Mn2Fe10Pt2CoNi (space group Imm2, orthorhombic) was studied in BEEF-vdW (remark: doubtful: it includes the strain energy of another functional's geometry), where its ΔE_mix vs. Amm2 MnFe5PtCo and Amm2 MnFe5PtNi equals 1.644 meV atom⁻¹.